DFT results

crystal; space group; system; method; remark; result
GeSe2; Fdd2; +2.4% biaxial strain in the (100) plane; DFT (r2SCAN); -; "energy relative to the unstrained structure 2.728 meV per atom; mean in-plane normal stress in the tension-positive convention 0.649 GPa"
Ba5V5O14; P-3m1; (0001) in-plane biaxial strain of +0.5%; PET-OMat-S (machine-learned potential); -; "energy relative to the unstrained structure 0.448 meV per atom; mean in-plane normal stress in the tension-positive convention 0.922 GPa"
Hg3Zn3Se4Te2; Cm; +0.8% biaxial strain in the (100) plane; Stillinger-Weber (force field); -; "energy relative to the unstrained structure 0.906 meV per atom; mean in-plane normal stress in the tension-positive convention 0.659 GPa"
PtCu3Al6; P3m1; (0001) in-plane biaxial strain of -1.2%; PET-OMat-S (machine-learned potential); -; "energy relative to the unstrained structure 3.267 meV per atom; mean in-plane normal stress in the tension-positive convention -2.952 GPa"
Cu2InAlO4; P2/m; (100) in-plane biaxial strain of +1%; SevenNet-l3i5 (machine-learned potential); -; "energy relative to the unstrained structure 1.587 meV per atom; mean in-plane normal stress in the tension-positive convention 2.106 GPa"
MnP-type rhodium germanide; -; strained +1.5% in shear between [010] and [001]; PET-MAD-S 1.6 (machine-learned potential); -; "energy relative to the unstrained structure 0.658 meV per atom; shear component of the stress tensor 0.968 GPa"
Fe2Co5Ni5; C2/m; +1% (010) biaxial strain, out-of-plane dimension fixed; PET-OMat-S (machine-learned potential); -; "energy relative to the unstrained structure 2.764 meV per atom; mean in-plane normal stress in the tension-positive convention 3.917 GPa"
Cd5Se4Te; R3m; -0.5% biaxial strain in the (11-20) plane; DFT-PBEsol; -; "energy relative to the unstrained structure 0.437 meV per atom; mean in-plane normal stress in the tension-positive convention -0.362 GPa"
Al2SeSCl2; Pm; +1.2% uniaxial strain along [010]; PET-OMAD-S+D3(BJ) (machine-learned potential); -; "energy relative to the unstrained structure 0.751 meV per atom; uniaxial stress (tension positive) 0.830 GPa"
PdPt5; C2/m; -2.25% [010] uniaxial strain, lateral dimensions fixed; EAM (force field); -; "energy relative to the unstrained structure 9.969 meV per atom; uniaxial stress (tension positive) -9.837 GPa"
GeSnTe2; P4/mmm; strained +3% in shear between [001] and [110]; PET-OMat-S (machine-learned potential); -; "energy relative to the unstrained structure 1.075 meV per atom; shear component of the stress tensor 0.377 GPa"
Pd10InHgSe2; I4/mmm; (001) in-plane biaxial strain of +2%; PET-MAD-S 1.6 (machine-learned potential); -; "energy relative to the unstrained structure 4.953 meV per atom; mean in-plane normal stress in the tension-positive convention 2.325 GPa"
thortveitite-type In2Ge2O7; C2/m; -2.4% biaxial strain in the (100) plane; TM; -; "energy relative to the unstrained structure 10.46 meV per atom; mean in-plane normal stress in the tension-positive convention -5.068 GPa"
In6GaBi; P4/mmm; +3% (100) biaxial strain, out-of-plane dimension fixed; MACE-MPA-0 (machine-learned potential); -; "energy relative to the unstrained structure 9.536 meV per atom; mean in-plane normal stress in the tension-positive convention 1.754 GPa"
SrCu2O4; I4_1/a; strained +2.4% in shear between [110] and [001]; DFT (r2SCAN); -; "energy relative to the unstrained structure 1.041 meV per atom; shear component of the stress tensor 1.153 GPa"
Ti2MoGe6; C222; +1% (001) biaxial strain, out-of-plane dimension fixed; SevenNet-l3i5 (machine-learned potential); -; "energy relative to the unstrained structure 2.904 meV per atom; mean in-plane normal stress in the tension-positive convention 2.842 GPa"
CuAg7; Fm-3m; (100) in-plane biaxial strain of +2%; EAM (force field); -; "energy relative to the unstrained structure 6.311 meV per atom; mean in-plane normal stress in the tension-positive convention 3.052 GPa"
In2GaAlN4; Amm2; uniaxial strain ∥ [100]: -1%; GFN1-xTB (tight binding); -; "energy relative to the unstrained structure 0.504 meV per atom; uniaxial stress (tension positive) -1.100 GPa"
Mn3AlB4; Pmmm; (001) in-plane biaxial strain of -2%; r2SCAN+rVV10; doubtful; "energy relative to the unstrained structure 7.948 meV per atom; mean in-plane normal stress in the tension-positive convention -7.431 GPa"
alpha-Bi2SeO5; Aem2; +1.5% biaxial strain in the (010) plane; PET-OMat-S+D3(BJ) (machine-learned potential); -; "energy relative to the unstrained structure 2.107 meV per atom; mean in-plane normal stress in the tension-positive convention 1.346 GPa"
Rb2Ag2HfTe4; C2/m; (001) in-plane biaxial strain of -1%; PET-OMat-S (machine-learned potential); -; "energy relative to the unstrained structure 1.166 meV per atom; mean in-plane normal stress in the tension-positive convention -0.570 GPa"
L12 Pd3Sn; Pm-3m; -3% biaxial strain in the (111) plane; DFT-PBEsol; -; "energy relative to the unstrained structure 31.51 meV per atom; mean in-plane normal stress in the tension-positive convention -11.47 GPa"
IrCu4Ag; P3m1; +3% uniaxial strain along [11-20], other dimensions held; DFT (LDA); -; "energy relative to the unstrained structure 10.12 meV per atom; uniaxial stress (tension positive) 8.173 GPa"
ZrTe5 (zirconium pentatelluride); Cmcm; uniaxial strain ∥ [001]: +0.75%; r2SCAN+D3(BJ); -; "energy relative to the unstrained structure 0.366 meV per atom; uniaxial stress (tension positive) 0.475 GPa"